First-principles data

Q: What does DFT-PBEsol give for NbRh (Pmma)?
A: The ΔEf is -0.43 eV per atom.